Simulation summary

crystal, symmetry, method, volume [Å3/atom]
CdSnAs₂ (cadmium tin arsenide), P4̄m2, PET-OMAD-S (machine-learned potential), 28
RbAlC₂O₆, R3̄, PBEsol, 12